DFT results

| Crystal | Symmetry | Case | Functional | Remark | Result |
|---|---|---|---|---|---|
| ordered W3Se0.5S1.5 | Amm2, orthorhombic | - | rev-vdW-DF2 | - | near-Fermi-level density of states (DOS, window half-width ≈ 0.2 eV) 0.712 states/eV per atom |
| Hf2O | P-3m1, trigonal | - | vdW-DF-cx | - | near-Fermi-level density of states (DOS, window half-width ≈ 0.2 eV) 0.248 states/eV per atom; Fermi-surface average of v_F 6.195 10⁵ m/s; Hill shear modulus 106.8 GPa; VRH Young's modulus 269.7 GPa; elastic stiffness coefficient c11 332.9 GPa; elastic stiffness coefficient c12 107.3 GPa |
| Hf2Ga3 | Cmcm, orthorhombic | +1.5% [010] uniaxial strain | SOGGA | - | near-Fermi-level density of states (DOS, window half-width ≈ 0.2 eV) 0.331 states/eV per atom |
| TiSe3 | Cmcm, orthorhombic | +2.4% (010) biaxial strain, out-of-plane dimension fixed | rev-vdW-DF2 | - | near-Fermi-level density of states (DOS, window half-width ≈ 0.2 eV) 0.163 states/eV per atom; strain-induced change in total energy 6.982 meV atom⁻¹; mean in-plane stress σ_∥ (positive = tensile) 2.326 GPa |
| Ba4Zn3Al | Pmm2, orthorhombic | - | BEEF-vdW | - | near-Fermi-level density of states (DOS, window half-width ≈ 0.2 eV) 0.805 states/eV per atom |
| CoPdSn2 | P-3m1, trigonal | - | r2SCAN | - | near-Fermi-level density of states (DOS, window half-width ≈ 0.2 eV) 0.537 states/eV per atom; Fermi-surface average of v_F 6.683 10⁵ m/s |
| HgPb2SnS4 | Cmmm, orthorhombic | - | SCAN | - | near-Fermi-level density of states (DOS, window half-width ≈ 0.2 eV) 0.171 states/eV per atom |
| Ti4IrNi3 | R-3m, rhombohedral | +1.6% (0001) biaxial strain, out-of-plane dimension fixed | r2SCAN | - | near-Fermi-level density of states (DOS, window half-width ≈ 0.2 eV) 1.212 states/eV per atom; strain-induced change in total energy 8.973 meV atom⁻¹; mean in-plane stress σ_∥ (positive = tensile) 6.214 GPa |
| Sr4AuHg3 | Pmm2, orthorhombic | - | r2SCAN | - | near-Fermi-level density of states (DOS, window half-width ≈ 0.2 eV) 0.791 states/eV per atom; Hill shear modulus 10.34 GPa; VRH Young's modulus 28.03 GPa; Poisson's ratio (Hill) 0.355; longitudinal sound speed in the polycrystalline material 2.503 km/s; shear sound speed (polycrystalline) 1.187 km/s |
| HfTiP | P-62m, hexagonal | +1% [11-20] uniaxial strain | PBEsol | - | near-Fermi-level density of states (DOS, window half-width ≈ 0.2 eV) 0.893 states/eV per atom; strain-induced change in total energy 1.143 meV atom⁻¹; stress along the uniaxial loading direction (positive for tension) 2.328 GPa |
| Pd4Ag2Hg | Immm | - | LDA | - | near-Fermi-level density of states (DOS, window half-width ≈ 0.2 eV) 0.701 states/eV per atom |
| NpS | Fm-3m, cubic | - | LDA (VWN) | doubtful: the average over energy may be far from the value at the Fermi level itself, and can even change the other way | near-Fermi-level density of states (DOS, window half-width ≈ 0.2 eV) 3.170 states/eV per atom |
| Hf3SiO | Cmcm, orthorhombic | +2.25% shear deformation between [100] and [010] | PBEsol | - | near-Fermi-level density of states (DOS, window half-width ≈ 0.2 eV) 0.308 states/eV per atom; strain-induced change in total energy 3.212 meV atom⁻¹; shear stress component 2.958 GPa |
| Sc3Ir2Hg3 | P-62m | on the lattice of Sc3Ir2Ag3 | LDA | - | near-Fermi-level density of states (DOS, window half-width ≈ 0.2 eV) 0.713 states/eV per atom |
| TiPtTe4 | P2/m, monoclinic | pressurized to 2 GPa | r²SCAN+rVV10 | - | near-Fermi-level density of states (DOS, window half-width ≈ 0.2 eV) 0.525 states/eV per atom |
| TiWIr6 | P-6m2 | - | HSE06 | - | near-Fermi-level density of states (DOS, window half-width ≈ 0.2 eV) 0.279 states/eV per atom; Hill shear modulus 224.2 GPa; VRH Young's modulus 559.4 GPa; elastic stiffness coefficient c11 692.7 GPa; elastic stiffness coefficient c12 213.8 GPa; elastic stiffness coefficient c13 190.1 GPa |
| TiNi4Al5 | P4/mmm | - | r2SCAN | - | near-Fermi-level density of states (DOS, window half-width ≈ 0.2 eV) 0.469 states/eV per atom |
| TaS2 | R-3m, rhombohedral | -2% [11-20] uniaxial strain | HSE06+D3(BJ) | - | near-Fermi-level density of states (DOS, window half-width ≈ 0.2 eV) 0.378 states/eV per atom; Fermi-surface average of v_F 6.823 10⁵ m/s |
| IrCo3CuAl3 | P4mm | - | r2SCAN | - | near-Fermi-level density of states (DOS, window half-width ≈ 0.2 eV) 0.537 states/eV per atom; spin polarization near the Fermi level -44.46 %; maximum spin magnetic moment on a single atom 1.928 μ_B |
| NiAs-type NbS | P63/mmc | - | vdW-DF2 | - | near-Fermi-level density of states (DOS, window half-width ≈ 0.2 eV) 0.796 states/eV per atom; Fermi-surface average of v_F 4.860 10⁵ m/s; Hill shear modulus 78.69 GPa; VRH Young's modulus 198.6 GPa; elastic stiffness coefficient c11 198.4 GPa; elastic stiffness coefficient c12 92.86 GPa |
| TiFe2Zn | P4/mmm | - | LDA | - | near-Fermi-level density of states (DOS, window half-width ≈ 0.2 eV) 1.062 states/eV per atom; Fermi-surface average of v_F 1.807 10⁵ m/s; spin polarization near the Fermi level -58.87 %; maximum spin magnetic moment on a single atom 1.560 μ_B |
| Hf2Ti4AuSb | Pm, monoclinic | - | r2SCAN | - | near-Fermi-level density of states (DOS, window half-width ≈ 0.2 eV) 0.715 states/eV per atom |
| Hf2V3Rh | R-3m, rhombohedral | (0001) biaxial strain, ε = +0.5% | PBEsol | - | near-Fermi-level density of states (DOS, window half-width ≈ 0.2 eV) 0.691 states/eV per atom; strain-induced change in total energy 0.561 meV atom⁻¹; mean in-plane stress σ_∥ (positive = tensile) 1.115 GPa |
| InBNSb | P3m1, trigonal | - | WC | - | near-Fermi-level density of states (DOS, window half-width ≈ 0.2 eV) 0.211 states/eV per atom |